Calculated properties

[vdW-DF3-opt1] CsSnSb (C2/m): calculated band gap Eg = 0.0 eV